Calculations on a germanium dangling bond with two Si back-bonds and one Ge back-bond near the SiO₂/Si₀.₂₅Ge₀.₇₅(001) interface, Si₀.₂₅Ge₀.₇₅ relaxed (0.9 Å into the Si0.25Ge0.75 from interface 1, total charge 0, reaction: Ge• + HCl → Ge-Cl + H) with r2SCAN (remark: one path at one site in one model; not checked against measurements) yield a reaction energy at infinite separation of reactants and products of 1.03 eV.
With RPBE, we obtain for the •Si≡Si3 defect near the HfSiO₄/Si(001) interface (0.5 Å into the Si from interface 2, the lower (001) face of Si against HfSiO4, total charge 0, reaction: Si• + HCl → Si-Cl + H) (remark: one path at one site in one model; not checked against measurements) a reaction energy at infinite separation of reactants and products of 1.15 eV.
Calculations on an interfacial Si dangling bond with two Si and one O neighbours at SiO₂ on Si₀.₇₅Ge₀.₂₅(001) coherently strained to Si (0.7 Å into the Si0.75Ge0.25 from interface 2, total charge 0, reaction: Si• + HF → Si-F + H) with RPBE (remark: one path at one site in one model; not checked against measurements) yield a reaction energy at infinite separation of reactants and products of 0.64 eV.
With r²SCAN+rVV10, we obtain for a Si dangling bond (backed by three Si, a centre of the Pb family) near the interface of interface between SiO₂ and Si(001) (0.9 Å into the Si from interface 1, total charge 0, reaction: Si• + H2 → Si-H + H) (remark: one path at one site in one model; the same calculation in HSE06 missed its lab check) a reaction energy at infinite separation of reactants and products of 1.14 eV.